transition-state theory on rev-vdW-DF2//r2SCAN+rVV10 gives dicarbonyl(cyclopentadienyl)(ethyl)ruthenium adsorbed on a full inhibitor layer of aniline (bound by aniline → C6H6N* + ½ H2; 1.9 per nm²), less one molecule per cell, on clean ruthenium (0001) surface (simulation cell cross-section 1.57 nm²) (remark: not checked against measurements; with estimated vibrations) an Ea(molecular desorption, 250 °C) in the Arrhenius rate law of 2.74 eV, a log10 of the first-order rate constant for molecular desorption in s⁻¹ at 150 °C of -12.7, a log10 of the first-order rate constant for molecular desorption in s⁻¹ at 250 °C of -6.5 and a log10 of the first-order rate constant for molecular desorption in s⁻¹ at 350 °C of -2.3. transition-state theory on ωB97M-V//r2SCAN+rVV10 gives H2 adsorbed on amorphous SiO2 with 4.1 OH per nm², carrying the product of O-H* + Mo(cht)(CO)3 → O-Mo(CO)3(cht·H)* (simulation cell cross-section 1.45 nm²) (remark: not checked against measurements; one patch of a glass that a learned potential made; the slab has a lower form) an Ea(molecular desorption, 250 °C) in the Arrhenius rate law of 0.09 eV, a log10 of the first-order rate constant for molecular desorption in s⁻¹ at 150 °C of 12.3, a log10 of the first-order rate constant for molecular desorption in s⁻¹ at 250 °C of 12.5, a log10 of the first-order rate constant for molecular desorption in s⁻¹ at 350 °C of 12.6 and a log10 of the first-order rate constant for molecular desorption in s⁻¹ at 450 °C of 12.7. transition-state theory on rev-vdW-DF2//r2SCAN+rVV10 predicts that RuO4 adsorbed on a full inhibitor layer of CF3COOH (bound by CF3COOH + NH2* → C2O2F3* + NH3; 3.4 per nm²) on amorphous Si3N4 surface with 4.3 NH2 nm⁻² and 4.3 NH nm⁻² (simulation cell cross-section 1.16 nm²) (remark: not checked against measurements; one patch of a glass that a learned potential made; the slab has a lower form; with estimated vibrations) has an Ea(molecular desorption, 250 °C) in the Arrhenius rate law of 0.28 eV, a log10 of the first-order rate constant for molecular desorption in s⁻¹ at 150 °C of 12.0, a log10 of the first-order rate constant for molecular desorption in s⁻¹ at 250 °C of 12.7 and a log10 of the first-order rate constant for molecular desorption in s⁻¹ at 350 °C of 13.1. transition-state theory on rev-vdW-DF2//r2SCAN+rVV10 gives trimethylaluminium adsorbed on a full inhibitor layer of butanethiol (bound by BuSH → C4H9* + S* + ½ H2; 2.7 per nm²) on clean tungsten (110) surface (simulation cell cross-section 1.48 nm²) (remark: not checked against measurements; with estimated vibrations) an Ea(molecular desorption, 250 °C) in the Arrhenius rate law of 0.85 eV, a log10 of the first-order rate constant for molecular desorption in s⁻¹ at 150 °C of 9.1, a log10 of the first-order rate constant for molecular desorption in s⁻¹ at 250 °C of 11.1 and a log10 of the first-order rate constant for molecular desorption in s⁻¹ at 350 °C of 12.4. transition-state theory on rev-vdW-DF2//r2SCAN+rVV10 predicts that tetrakis(dimethylamido)zirconium adsorbed on TiN(100) (clean surface) (simulation cell cross-section 1.16 nm²) (remark: not checked against measurements) has an Ea(molecular desorption, 250 °C) in the Arrhenius rate law of 2.56 eV, a log10 of the first-order rate constant for molecular desorption in s⁻¹ at 150 °C of -6.6, a log10 of the first-order rate constant for molecular desorption in s⁻¹ at 250 °C of -0.8, a log10 of the first-order rate constant for molecular desorption in s⁻¹ at 350 °C of 3.2 and a log10 of the first-order rate constant for molecular desorption in s⁻¹ at 450 °C of 6.0. transition-state theory on optB88-vdW//r2SCAN+rVV10 predicts that MoOCl4 adsorbed on amorphous Al2O3 with 7.2 × 10¹⁴ F atoms/cm² (simulation cell cross-section 1.11 nm²) (remark: not checked against measurements; includes a rearrangement of the surface; one patch of a glass that a learned potential made; the slab has a lower form) has an Ea(molecular desorption, 250 °C) in the Arrhenius rate law of 1.18 eV, a log10 of the first-order rate constant for molecular desorption in s⁻¹ at 150 °C of 3.2, a log10 of the first-order rate constant for molecular desorption in s⁻¹ at 250 °C of 5.9, a log10 of the first-order rate constant for molecular desorption in s⁻¹ at 350 °C of 7.7 and a log10 of the first-order rate constant for molecular desorption in s⁻¹ at 450 °C of 9.0.